r²SCAN+rVV10 run on TeOF₂ (P2₁, monoclinic) finished: crystal density = 5.16 g/cm^3, signed distance to the hull of all other phases (positive above) = -6 meV atom⁻¹, E_coh per atom = 3.65 eV atom⁻¹
r²SCAN run on BaMn₂Ru₄O₁₁ (barium manganese ruthenium oxide) (C2/c, monoclinic) finished: crystal density = 6.78 g/cm^3, signed distance to the hull of all other phases (positive above) = 24 meV atom⁻¹, E_coh per atom = 5.25 eV atom⁻¹
r²SCAN run on KNa2 (P-3m1) finished: crystal density = 0.96 g/cm^3, signed distance to the hull of all other phases (positive above) = 33 meV atom⁻¹, E_coh per atom = 0.97 eV atom⁻¹, Fermi-level density of states = 0.54 per eV per atom
r²SCAN run on NaCaBiF₆ (sodium calcium bismuth fluoride) (P3, trigonal) finished: crystal density = 5.56 g/cm^3, signed distance to the hull of all other phases (positive above) = -4 meV atom⁻¹, E_coh per atom = 4.45 eV atom⁻¹
r²SCAN run on CeGeSi (I41md) finished: crystal density = 6.13 g/cm^3, signed distance to the hull of all other phases (positive above) = 49 meV atom⁻¹, E_coh per atom = 4.81 eV atom⁻¹, Fermi-level density of states = 0.73 per eV per atom
r²SCAN run on Bi₂Si₃O₉ (P6₃/m, hexagonal) finished: crystal density = 5.56 g/cm^3, signed distance to the hull of all other phases (positive above) = 3 meV atom⁻¹, E_coh per atom = 5.60 eV atom⁻¹
r²SCAN+rVV10 run on cubic zirconium oxysulfide finished: crystal density = 4.98 g/cm^3, signed distance to the hull of all other phases (positive above) = -46 meV atom⁻¹, E_coh per atom = 6.81 eV atom⁻¹; vs observed: density = 4.87 g/cm³ (cubic)
r²SCAN run on ScIr₂B₂ (scandium iridium boride) (Fddd, orthorhombic) finished: crystal density = 10.86 g/cm^3, signed distance to the hull of all other phases (positive above) = 96 meV atom⁻¹, E_coh per atom = 6.85 eV atom⁻¹, Fermi-level density of states = 0.51 per eV per atom
r²SCAN run on BaLaMgRuO₆ (I4̄, tetragonal) finished: crystal density = 6.53 g/cm^3, signed distance to the hull of all other phases (positive above) = 14 meV atom⁻¹, E_coh per atom = 5.76 eV atom⁻¹
r²SCAN run on HfTa₂N (hafnium tantalum nitride) (P4/nmm, tetragonal) finished: crystal density = 15.27 g/cm^3, signed distance to the hull of all other phases (positive above) = 57 meV atom⁻¹, E_coh per atom = 7.67 eV atom⁻¹, Fermi-level density of states = 0.57 per eV per atom
r²SCAN+U run on cubic perovskite LaCuO₃ finished: crystal density = 7.32 g/cm^3, signed distance to the hull of all other phases (positive above) = 37 meV atom⁻¹
r²SCAN+U run on CaMnB₂O₅ (P2₁/c, monoclinic) finished: crystal density = 3.34 g/cm^3, signed distance to the hull of all other phases (positive above) = -1 meV atom⁻¹
r²SCAN run on Zr₃Al₂N (zirconium aluminum nitride) (P4₁32, cubic), spin-restricted finished: crystal density = 5.64 g/cm^3, E_coh per atom = 5.81 eV atom⁻¹, Fermi-level density of states = 0.775 per eV per atom
r²SCAN+U run on chromium tantalate (C2/m, monoclinic) finished: crystal density = 6.58 g/cm^3, signed distance to the hull of all other phases (positive above) = 16 meV atom⁻¹
r²SCAN run on ErCoRu intermetallic (Imma, orthorhombic) finished: crystal density = 11.11 g/cm^3, signed distance to the hull of all other phases (positive above) = -2 meV atom⁻¹, Fermi-level density of states = 0.54 per eV per atom
r²SCAN+rVV10 run on FeCo5Ga2 (I4/mmm) finished: crystal density = 8.88 g/cm^3, signed distance to the hull of all other phases (positive above) = 41 meV atom⁻¹, E_coh per atom = 4.62 eV atom⁻¹, Fermi-level density of states = 0.38 per eV per atom
r²SCAN run on Lu2ZnSe4 (Fd-3m) finished: crystal density = 6.76 g/cm^3, signed distance to the hull of all other phases (positive above) = 30 meV atom⁻¹, E_coh per atom = 4.60 eV atom⁻¹
r²SCAN+rVV10 run on MgZn₂As₂ (magnesium zinc arsenide) (P3̄m1, trigonal) finished: crystal density = 5.39 g/cm^3, signed distance to the hull of all other phases (positive above) = -29 meV atom⁻¹, E_coh per atom = 2.69 eV atom⁻¹
r²SCAN+rVV10 run on AgIn₃Sb₂Te₂ (P4̄m2, tetragonal) finished: crystal density = 5.78 g/cm^3, signed distance to the hull of all other phases (positive above) = 12 meV atom⁻¹, E_coh per atom = 2.95 eV atom⁻¹
GGA-PBEsol run on CaPbTi2O6 (Amm2) finished: crystal density = 5.86 g/cm^3, signed distance to the hull of all other phases (positive above) = 16 meV atom⁻¹
r²SCAN run on potassium orthostannate (P1̄, triclinic) finished: crystal density = 3.13 g/cm^3, signed distance to the hull of all other phases (positive above) = -99 meV atom⁻¹, E_coh per atom = 3.68 eV atom⁻¹; vs observed: density = 3.12 g/cm³
r²SCAN+U run on elpasolite K₂NaCuF₆ finished: crystal density = 3.38 g/cm^3, signed distance to the hull of all other phases (positive above) = -45 meV atom⁻¹
r²SCAN+U run on CuFeO₃ (copper iron oxide) (P2/m, monoclinic) finished: crystal density = 5.50 g/cm^3, signed distance to the hull of all other phases (positive above) = 106 meV atom⁻¹
r²SCAN run on NaBO2 (R-3c) finished: crystal density = 2.55 g/cm^3, signed distance to the hull of all other phases (positive above) = -27 meV atom⁻¹, E_coh per atom = 5.67 eV atom⁻¹; vs observed: density = 2464 kg/m³ (298 K)
r²SCAN run on Ba₂LaCu₂TaO₈ (P4/mmm, tetragonal) finished: crystal density = 7.41 g/cm^3, signed distance to the hull of all other phases (positive above) = -21 meV atom⁻¹, E_coh per atom = 5.97 eV atom⁻¹
r²SCAN run on Bi12RuO20 (I23) finished: crystal density = 9.08 g/cm^3, signed distance to the hull of all other phases (positive above) = 41 meV atom⁻¹, E_coh per atom = 3.98 eV atom⁻¹
r²SCAN+rVV10 run on Cu₂CdSiTeSe₃ (Cm, monoclinic) finished: crystal density = 5.61 g/cm^3, signed distance to the hull of all other phases (positive above) = 18 meV atom⁻¹, E_coh per atom = 3.51 eV atom⁻¹
r²SCAN run on CuCo₄InS₈ (copper cobalt indium sulfide) (F4̄3m, cubic) finished: crystal density = 4.91 g/cm^3, signed distance to the hull of all other phases (positive above) = 18 meV atom⁻¹, E_coh per atom = 4.04 eV atom⁻¹
r²SCAN run on LuHf4N5 (R-3m) finished: crystal density = 13.43 g/cm^3, signed distance to the hull of all other phases (positive above) = 26 meV atom⁻¹, E_coh per atom = 7.31 eV atom⁻¹, Fermi-level density of states = 0.26 per eV per atom
r²SCAN run on CaMg3(CO3)4 (R-3) finished: crystal density = 2.94 g/cm^3, signed distance to the hull of all other phases (positive above) = 4 meV atom⁻¹, E_coh per atom = 5.85 eV atom⁻¹; vs observed: CaMg3(CO3)4 (huntite, R32): density = 2.88 g/cm³ (X-ray)
optB86b-vdW run on ZrBi₂H (zirconium bismuth hydride) (R3m, rhombohedral) finished: crystal density = 9.48 g/cm^3, signed distance to the hull of all other phases (positive above) = 19 meV atom⁻¹, Fermi-level density of states = 0.37 per eV per atom
r²SCAN run on YMg₄Pd intermetallic (Pmma, orthorhombic) finished: crystal density = 3.61 g/cm^3, signed distance to the hull of all other phases (positive above) = 19 meV atom⁻¹, E_coh per atom = 2.86 eV atom⁻¹, Fermi-level density of states = 0.52 per eV per atom